Simulation summary

1. GdInO3 (Pnma): r2SCAN and HSE06 maximum polar-mode LO frequency ωLO 648 1/cm
2. LiBaB3S6 (Cc, #9), hole transport: r2SCAN+SOC max. power factor/τ (T = 300 K) 8.9 ×10¹⁰ W/(m K² s), max. power factor/τ (T = 600 K) 11 ×10¹⁰ W/(m K² s), max. power factor/τ (T = 900 K) 11 ×10¹⁰ W/(m K² s)
3. BaLaZnNbO6 (P1): r²SCAN max. phonon frequency 754 1/cm, highest Γ-point LO phonon wavenumber 754 1/cm, mean vibrational frequency 293 1/cm, θD (from mean phonon frequency) 561 K, widest phononic band gap 74 1/cm, E_ZPE 54.4 meV atom⁻¹
4. BeCN2 (I-4m2): r²SCAN static dielectric constant ε0 6.4
5. Rb2ThF6 (P-62m, #189), absolute temperature 300 K: r²SCAN phonon frequency below which 50% of the heat is carried 48 1/cm, phonon frequency below which 90% of the heat is carried 211 1/cm
6. V3S5 (P1, #1): r2SCAN+U and PBEsol+U maximum polar-mode LO frequency ωLO 433 1/cm
7. BiSiTe3 (P-31m, #162), electron carriers: r2SCAN+SOC (remark: The undoped crystal's own electrons and holes change the coefficient by 10 μV/K or more up to 10¹⁸ per cm³ at 600 K and up to 10¹⁹ at 900 K, and the second set's often at heavier doping and lower temperature too. Those values hang on the gap, and on giving electrons and holes the same relaxation time. r2SCAN usually makes a gap too narrow. HSE06 gives these bands a gap of 0.34 eV) thermopower at 900 K for a doping level of 1e+18 cm⁻³ -82 uV/K, thermopower at 900 K for a doping level of 1e+19 cm⁻³ -190 uV/K, thermopower at 900 K for a doping level of 1e+20 cm⁻³ -159 uV/K, thermopower at 900 K for a doping level of 1e+21 cm⁻³ -83 uV/K
8. In2SiTe (I-42d), electrons: r2SCAN+SOC (remark: The undoped crystal's own electrons and holes change the coefficient by 10 μV/K or more up to 10¹⁸ per cm³ at 900 K, and the second set's often at heavier doping and lower temperature too. Those values hang on the gap, and on giving electrons and holes the same relaxation time. r2SCAN usually makes a gap too narrow. HSE06 gives these bands a gap of 0.98 eV) maximum PF/τ at 300 K with a Seebeck coefficient of at least 100 μV/K in magnitude 0.96 ×10¹⁰ W/(m K² s), maximum PF/τ at 600 K with a Seebeck coefficient of at least 100 μV/K in magnitude 42 ×10¹⁰ W/(m K² s)